Computed values

PBE gives the (110) surface of HfTiC2 [P4/mmm] (8.9 Å film) (remark: doubtful: it includes the strain energy of another functional's geometry) a specific surface energy of 1.64 J/m^2.
SevenNet-0 (machine-learned potential) gives the (100) surface plane of Mn2AlB2 MAB phase [Cmmm] (5.7-Å-thick slab) a specific surface energy of 2.55 J/m^2.
BLYP gives the (010) surface plane of Ta2O5 [Cmmm] (19.5-Å-thick slab) (remark: doubtful: it includes the strain energy of another functional's geometry) a specific surface energy of 0.35 J/m^2.
As measured, the (001) surface of MgO (Fm-3m) has a surface energy of 1.15 J/m² (rock-salt, (001) face). PET-OMAD-S (machine-learned potential) gives the (001) surface plane of MgO (8.5-Å-thick slab) a specific surface energy of 0.98 J/m^2.